monoclinic HfO2, Fe at an interstitial site (Fe_i), total spin moment of 3 μB in the +1 charge state and 2 μB in the 0 charge state
functional: DFT-HSE06
remark: a lower electronic state was found; the carrier changes its orbital on the way; a real capture probably passes through an excited state; one vibration describes it poorly; such barriers missed their lab check, and real ones can be far lower
ΔE_b for e⁻ capture (Marcus), initial charge state +1: 0.01 eV

monoclinic Ga2O3, vacancy–C defect pair (V_O–C_O), on O bonded to 4 Ga at 2.01 Å on average and O bonded to 3 Ga at 1.87 Å on average, magnetization 1 μB per cell at charge -1 and 0 μB per cell at charge -2, not the lowest-energy form at charge -1
functional: HISS
remark: one charge is never the lowest (negative U); the host also self-traps holes; such barriers missed their lab check, and real ones can be far lower
Marcus barrier for hole capture in charge state -2: 1.15 eV

diamond cubic Si (Fd-3m), As on Si's site next to interstitial Cl, net spin 1 μB at charge +1 and 0 μB at charge 0, in a metastable form at charge 0
functional: DD-r2SCAN
remark: one charge is never the lowest (negative U); one vibration describes it poorly; such barriers missed their lab check, and real ones can be far lower
ΔE_b for e⁻ capture (Marcus), initial charge state +1: 0.01 eV

alpha-Al2O3, vacancy–La defect pair (V_O–La_Al), total spin moment of 1 μB in the +3 charge state and 0 μB in the +2 charge state
functional: DFT-HSE06
remark: from an extrapolated curve; such barriers missed their lab check, and real ones can be far lower
Marcus barrier for hole capture in charge state +2: 0.25 eV

4H-SiC, Si–Mg defect pair (Si_C–Mg_Si), C k site and Si k site, total magnetization 1 μB at defect charge +1 and 0 μB at 0, relaxed to a metastable local minimum at charge +1
functional: DFT-r2SCAN
remark: one charge is never the lowest (negative U); such barriers missed their lab check, and real ones can be far lower
Marcus barrier for hole capture in charge state 0: 0.00 eV

hexagonal La2O3 (P-3m1), C on La's site, net spin 1 μB at charge -2 and 2 μB at charge -3, in a metastable form at charge -2
functional: DD-r2SCAN
remark: one charge is never the lowest (negative U); the same atoms are lower as another defect; the carrier changes its orbital on the way; one vibration describes it poorly; the host also self-traps holes; such barriers missed their lab check, and real ones can be far lower
Marcus barrier for hole capture in charge state -3: 1.32 eV

bixbyite In2O3 (#206), vacancy–Zn defect pair (V_In–Zn_In), on In bonded to 6 O at 2.18 Å on average and In bonded to 6 O at 2.19 Å on average, magnetization 0 μB per cell at charge -2 and 1 μB per cell at charge -3, not the lowest-energy form at charge -2
functional: HISS
remark: one charge is never the lowest (negative U); a lower electronic state was found; the pair isn't bound at some charges; one vibration describes it poorly; from an extrapolated curve; such barriers missed their lab check, and real ones can be far lower
ΔE_b for e⁻ capture (Marcus), initial charge state -2: 0.72 eV

wurtzite AlN, vacancy–Ga defect pair (V_Al–Ga_Al), μ_tot(q = -2) = 1 μB, μ_tot(q = -3) = 0 μB, q = -2 in a metastable atomic configuration
functional: DFT-r2SCAN
remark: the carrier moves to other atoms on the way, and a lower barrier may exist; such barriers missed their lab check, and real ones can be far lower
Marcus barrier for hole capture in charge state -3: 1.38 eV

HfZrO4 (hafnium zirconium oxide) (#7), N at an interstitial site (N_i), total spin moment of 0 μB in the -1 charge state and 1 μB in the -2 charge state
functional: HISS
remark: one charge is never the lowest (negative U); from an extrapolated curve; such barriers missed their lab check, and real ones can be far lower
ΔE_b for e⁻ capture (Marcus), initial charge state -1: 0.22 eV

α-GaN, H–Sn defect pair (H_i–Sn_Ga), μ_tot(q = +1) = 1 μB, μ_tot(q = 0) = 0 μB, q = +1 in a metastable atomic configuration
functional: DD-r2SCAN
remark: one charge is never the lowest (negative U); such barriers missed their lab check, and real ones can be far lower
ΔE_b for e⁻ capture (Marcus), initial charge state +1: 0.45 eV
classical hole capture barrier at charge 0 from the configuration coordinate diagram: 0.16 eV
Marcus barrier for hole capture in charge state 0: 0.03 eV

zinc-blende GaAs (F-43m), N on As's site next to a vacancy of As, net spin 0 μB at charge +3 and 1 μB at charge +2
functional: DD-r2SCAN
remark: one charge is never the lowest (negative U); other motions may carry the capture; such barriers missed their lab check, and real ones can be far lower
ΔE_b for e⁻ capture (Marcus), initial charge state +3: 0.34 eV

InGaZnO4 (indium gallium zinc oxide) (#10), W–Hf defect pair (W_In–Hf_In), cation-ordered, two In sites, one 6-fold O-coordinated at a mean 2.19 Å, the other 6-fold O-coordinated at a mean 2.19 Å, total moment 1 μB (charge +3) and 2 μB (charge +2), metastable at charge +3
functional: DD-r2SCAN
remark: the pair isn't bound at some charges; such barriers missed their lab check, and real ones can be far lower
ΔE_b for e⁻ capture (Marcus), initial charge state +3: 0.04 eV
classical hole capture barrier at charge +2 from the configuration coordinate diagram: 0.92 eV
Marcus barrier for hole capture in charge state +2: 0.73 eV

anatase TiO2, Sn atom occupying a Ti lattice site (Sn_Ti), total spin moment of 1 μB in the +1 charge state and 0 μB in the 0 charge state
functional: DFT-r2SCAN
remark: one charge would lose its carrier to a band; from an extrapolated curve; such barriers missed their lab check, and real ones can be far lower
ΔE_b for e⁻ capture (Marcus), initial charge state +1: 0.82 eV

quartz (SiO2) (#154), Mg–F defect pair (Mg_Si–F_O), total spin moment of 0 μB in the +1 charge state and 1 μB in the 0 charge state
functional: HISS
remark: it has rearranged away from the named sites; a lower electronic state was found; one vibration describes it poorly; such barriers missed their lab check, and real ones can be far lower
ΔE_b for e⁻ capture (Marcus), initial charge state +1: 0.28 eV
classical hole capture barrier at charge 0 from the configuration coordinate diagram: 1.71 eV
Marcus barrier for hole capture in charge state 0: 0.47 eV